First-principles data

Crystal & Case & Theory & Remark & Result \\
\hline
Si0.5Ge0.5(100)-(2×1), with one F on each dimer atom & etch step (*Ge)(*GeF)(*Si)SiF + H(g) → (*Ge)(*GeF)SiHF + *Si• (H• breaking the Si-Si back bond), at a site with one Si that starts bonded to F at 1.59, Si at 2.35, Ge at 2.39 and Ge at 2.47 Å, whose 2.35 Å bond breaks, 1.22 nm² cell & r2SCAN+rVV10 & its k-points omit Γ, so the gap may be too wide; one random arrangement of the alloy & position of the slab's highest filled level prior to reaction, with the vacuum level set to zero -7.05 eV; E$_{LUMO}$ (slab, before reaction, vs. vacuum) -5.64 eV \\
β-Si3N4(0001) with 6.0 Si-H and 6.0 NH per nm² & etch step (*N)2(*NH)SiH + HF(g) + HF(g) → (*N)2SiHF···*NH2 + HF(g) (HF adding across the Si-N back bond (to *NH), with a second HF as the proton's relay), 1.50 nm² cell & r2SCAN+rVV10 & - & position of the slab's highest filled level prior to reaction, with the vacuum level set to zero -5.15 eV; E$_{LUMO}$ (slab, before reaction, vs. vacuum) -0.63 eV; Δμ$_⊥$ per cell (initial surface → TS, outward positive) -0.67 e Å \\
(0001) surface of α-Al$_2$O$_3$, hydroxylated with 15.3 bridging OH per nm² & reaction O-SiH3* + H2O → O-SiH2(OH)* + H2 (co-reactant's ligand exchange; following O-H* + SiH3(NiPr2) → O-SiH3* + HNiPr2; the grafted Si is bonded to one O of the surface), A$_{cell}$ = 1.37 nm² & r2SCAN+rVV10 & - & highest occupied orbital energy E$_{HOMO}$ of the reacted slab (vacuum level at zero, any gaseous product desorbed) -6.10 eV; E$_{LUMO}$ of the reacted slab vs. vacuum (any gas-phase product removed) -0.84 eV; μ$_{after}$ − μ$_{before}$ for the surface in this step (per cell, outward component, without any gaseous product) -0.21 e Å \\
slab of Ge(110) whose top-layer atoms are each capped with one H & etch step (*Ge)(*GeH)Ge(OH)2 + H2O(g) + NH3(g) → (*Ge)Ge(OH)3 + *GeH2 + NH3(g) (H2O breaking the Ge-Ge chain bond, with NH3 as the proton's relay; once the site has reacted with 1 H2O), A$_{cell}$ = 1.36 nm² & r2SCAN+rVV10 & its k-points omit Γ, so the gap may be too wide & position of the slab's highest filled level prior to reaction, with the vacuum level set to zero -5.01 eV; E$_{LUMO}$ (slab, before reaction, vs. vacuum) -2.98 eV; highest occupied orbital energy ε$_{HOMO}$ of the slab relative to E$_{vac}$ (post-step, any volatile product removed) -4.91 eV \\
fluorinated rutile SnO2(110), with 4.7 terminal F and 4.7 bridging F per nm² & etch step *SnF2 + *O + HF(g) + HF(g) → *SnF2-F + *O-H + HF(g) (HF splitting its H-F bond over SnF2 and O, with a second HF as the proton's relay), at a site with one Sn that starts bonded to O at 2.02, O at 2.02, O at 2.03, O at 2.03, F at 2.08 and F at 2.08 Å, 1.29 nm² cell & r2SCAN+rVV10 & sensitive to the slab's thickness & highest occupied orbital energy ε$_{HOMO}$ of the slab relative to E$_{vac}$ (post-step, any volatile product removed) -10.05 eV; E$_{LUMO}$ − E$_{vac}$ of the slab (after the step, any gaseous product desorbed) -7.92 eV; outward dipole difference per cell, μ$_{final}$ − μ$_{initial}$, between the surfaces after and before the step, with any gaseous product desorbed -0.08 e Å \\
α-SiO$_2$ (quartz) (10$\bar{1}$0) with 7.6 vicinal Si–OH per nm² & etch step (*O)2SiF2 + HCl(g) → (*O)SiClF2 + *OH (HCl breaking the Si-O back bond; once the site has reacted with 1 HF), A$_{cell}$ = 1.31 nm² & r2SCAN+rVV10 & - & position of the slab's highest filled level prior to reaction, with the vacuum level set to zero -8.29 eV; E$_{LUMO}$ (slab, before reaction, vs. vacuum) -2.08 eV; Δμ$_⊥$ per cell (initial surface → TS, outward positive) -0.35 e Å \\
hydroxylated HfO$_2$(001) of the monoclinic phase, with 7.6 bridging OH groups per nm² & reaction O-H* + O-AlMe(OiPr)* → (O)2Al(OiPr)* + CH4 (later ligand exchange; following O-H* + AlMe2(OiPr) → O-AlMe(OiPr)* + CH4; the grafted Al is bonded to two O and one OH of the surface), A$_{cell}$ = 1.06 nm² & r2SCAN+rVV10 & - & ε$_{HOMO}$ of the starting slab relative to the vacuum level -6.45 eV; pre-reaction slab LUMO (vs. vacuum) -2.20 eV; Δμ$_⊥$ per cell (TS minus unreacted surface, positive toward vacuum) 0.28 e Å \\
(111)-oriented Si surface capped with H atoms & reaction Cl(g) + H* → HCl(g) (abstraction by a radical) at a surface Si atom, A$_{cell}$ = 1.15 nm² & r2SCAN+rVV10 & its k-points omit Γ, so the gap may be too wide & ε$_{HOMO}$ of the starting slab relative to the vacuum level -5.00 eV; pre-reaction slab LUMO (vs. vacuum) -3.74 eV \\
amorphous Si$_2$N$_2$O with NH$_2$, OH and NH surface densities of 1.7, 3.4 and 3.4 nm⁻², respectively & etch step (*N)(*O)2SiF + HCl(g) → (*O)2SiClF···*NH (HCl adding across the Si-N back bond), at the Si that starts bonded to F at 1.59, O at 1.62, O at 1.62 and N at 1.70 Å, 1.18 nm² cell & r2SCAN+rVV10 & one patch of a glass that a learned potential made; one site of one small amorphous model; the surface is metastable, as it has a lower form & position of the slab's highest filled level prior to reaction, with the vacuum level set to zero -6.01 eV; E$_{LUMO}$ (slab, before reaction, vs. vacuum) -1.52 eV \\
clean Si(001)-2×1, strained by +3.0% in its plane & neutral C atom on Si's site, A$_{cell}$ = 2.51 nm² & r2SCAN+rVV10 & a bare dimer is flat rather than buckled in some state; its k-points omit Γ, so the gap may be too wide; on this stretched face a flat dimer may be lower & E$_{HOMO}$ (vs. vacuum), C in the first atomic layer -5.09 eV; LUMO level of the slab with C in atomic layer 1 (vacuum level = 0) -4.83 eV; energy of the highest occupied slab level, C in the second atomic layer, vacuum-referenced -5.10 eV; LUMO level of the slab with C one layer below the top atomic layer (vacuum level = 0) -4.83 eV \\
bare wurtzite ZnO(10-10) & reaction SiH2Cl2 → SiH2Cl* + Cl* (dissociative adsorption), A$_{cell}$ = 1.34 nm² & r2SCAN+rVV10 & - & ε$_{HOMO}$ of the starting slab relative to the vacuum level -5.91 eV; pre-reaction slab LUMO (vs. vacuum) -4.68 eV \\
H-covered AlN(000$\bar{1}$) & reaction AlCH3(g) → AlCH3* (adsorption of a growth species), H on 75% of the outermost-layer atoms, 1.00 nm² cell & r2SCAN+rVV10 & its k-points omit Γ, so the gap may be too wide & vacuum-aligned HOMO energy of the slab before adsorption -4.27 eV; lowest unoccupied level of the slab before adsorption, relative to vacuum -0.69 eV \\
bare rutile GeO2(110) & etch step F2(g) → F (on 1 Ge) + F (on 1 O) (F2 breaking its F-F bond), 1.07 nm² cell & r2SCAN+rVV10 & sensitive to the slab's thickness & position of the slab's highest filled level prior to reaction, with the vacuum level set to zero -8.28 eV; E$_{LUMO}$ (slab, before reaction, vs. vacuum) -6.02 eV; outward dipole moment of the cell with the products adsorbed, relative to the unreacted surface -0.12 e Å \\
GaN(10-10), with one NH2 on each top Ga and one H on each top N & etch step *Ga + *NH2 + HF(g) + H2O(g) → *Ga-F + H2O(g) + NH3(g) (HF turning NH2 into NH3, with H2O as the proton's relay), 0.99 nm² cell & r2SCAN+rVV10 & - & position of the slab's highest filled level prior to reaction, with the vacuum level set to zero -5.09 eV; E$_{LUMO}$ (slab, before reaction, vs. vacuum) -2.53 eV; highest occupied orbital energy ε$_{HOMO}$ of the slab relative to E$_{vac}$ (post-step, any volatile product removed) -5.34 eV; E$_{LUMO}$ − E$_{vac}$ of the slab (after the step, any gaseous product desorbed) -2.78 eV \\
H-passivated InP(001) 2×2 surface & reaction Sb2(g) → Sb2* (adsorption of a growth species), single H on every dimer, 1.39 nm² surface cell & r2SCAN+rVV10 & its k-points omit Γ, so the gap may be too wide & vacuum-aligned HOMO energy of the slab before adsorption -5.05 eV; lowest unoccupied level of the slab before adsorption, relative to vacuum -3.59 eV; slab HOMO level with the molecule adsorbed, relative to the vacuum level -4.95 eV; bottom of the unoccupied states of the slab with the molecule adsorbed, relative to the vacuum level -4.02 eV \\
bare a-InGaZnO$_4$ & reaction TiCl4 → TiCl3* + Cl* (dissociative adsorption), A$_{cell}$ = 1.16 nm² & r2SCAN+rVV10 & one patch of a glass that a learned potential made & ε$_{HOMO}$ of the starting slab relative to the vacuum level -7.24 eV; pre-reaction slab LUMO (vs. vacuum) -5.32 eV; Δμ$_⊥$ per cell (TS minus unreacted surface, positive toward vacuum) -0.32 e Å \\
clean MgO(100) & etch step CF4(g) → CF3 (on 1 Mg and 1 O) + F (on 1 Mg), with the surface's Mg-O parted (CF4 breaking its C-F bond), A$_{cell}$ = 1.41 nm² & r2SCAN+rVV10 & - & position of the slab's highest filled level prior to reaction, with the vacuum level set to zero -5.46 eV; E$_{LUMO}$ (slab, before reaction, vs. vacuum) -1.39 eV; Δμ$_⊥$ per cell (initial surface → TS, outward positive) -0.39 e Å \\
bare hexagonal La2O3(0001) & etch step CHF3(g) → CHF2 (on 1 La and 1 O) + F (on 3 La), with the surface's La-O formed (CHF3 breaking its C-F bond), 1.20 nm² cell & r2SCAN+rVV10 & - & position of the slab's highest filled level prior to reaction, with the vacuum level set to zero -5.80 eV; E$_{LUMO}$ (slab, before reaction, vs. vacuum) -1.34 eV; Δμ$_⊥$ per cell (initial surface → TS, outward positive) 0.08 e Å \\
Cl/Si(100)-(2×1) with Cl-Si-Si-Cl dimers & etch step Cl2(g) → Cl (on the site's neighbour Si and the site's own Sn) + Cl (on the site's own Sn), with the surface's Si-Sn (the named bond) parted (the first reaction of Cl2 near the Sn-Si back bond of (*Si)2SnCl2; once the site has reacted with 1 Cl2; Sn in place of the reacting Si atom), A$_{cell}$ = 1.18 nm² & r2SCAN+rVV10 & includes the strain of a crowded layer; its k-points omit Γ, so the gap may be too wide & position of the slab's highest filled level prior to reaction, with the vacuum level set to zero -6.19 eV; E$_{LUMO}$ (slab, before reaction, vs. vacuum) -4.85 eV \\